Simulation summary

Calculations on HfZrNiSi2 in No. 12 with r2SCAN meta-GGA yield a states at Fermi level with spin-orbit coupling of 0.60 per eV per atom and a cohesive energy with spin-orbit coupling of 6.03 eV/atom. With r2SCAN meta-GGA, we obtain for Y4FeGa in No. 2 a shear modulus of 19.0 GPa, a Young's modulus of 50.4 GPa, a Poisson ratio of 0.32, a density of 5.06 g/cm³, a hydrostatic bulk modulus of 47.2 GPa and a universal anisotropy index of 1.4. With r2SCAN+U, we obtain for Sr2YCr3O8 in No. 123 an energy of formation of -2.83 eV/atom. Calculations on HgSnSe in Cmcm with r2SCAN+rVV10 yield a sunlight absorbed by an opaque piece of 51 %, a daylight through a 10 nm film of 19 %, a width of hyperbolic range of 0.00 eV and a mean interband ε2 from 800 to 2500 nm of 9.3. With r2SCAN+rVV10, we obtain for Cs3RbK4Br8 in R-3m a distance to the next valence band of 0.00 eV. With r2SCAN meta-GGA, we obtain for Ca3Ag2In4 in No. 12 an interband ε2 (3 eV) of 8.9 and an interband ε2 (5 eV) of 4.4. With r2SCAN+U, we obtain for FeBrO2 in No. 13 an electrons per atom (filled shells, Fe 3d) of 5.6, a band centre from the valence band top (filled shells, Fe 3d) of -7.69 eV, an electrons per atom (filled shells, Br 4p) of 4.6, a band centre from the valence band top (filled shells, Br 4p) of -3.32 eV, an electrons per atom (filled shells, O 2p) of 5.0 and a band centre from the valence band top (filled shells, O 2p) of -4.78 eV. With r2SCAN+rVV10, we obtain for tetragonal TlInSe2 in I4/mcm an electron density of states mass of 0.43 m_e, an effective density of conduction states at 300 K of 7e+18 per cm³, a distance to the next conduction band of 1.43 eV, a hole mass of 0.48 m_e, a hole density of states mass of 0.59 m_e and an effective density of valence states at 300 K of 1.1e+19 per cm³.